First-principles data

Within r2SCAN meta-GGA, interstitial Co in Pt13B2 [P-1] is found to have a relaxation volume of one Co interstitial of -0.1 Å^3 and a difference in total cell magnetic moment (with minus without one interstitial Co atom) of 2.62 Bohr magnetons.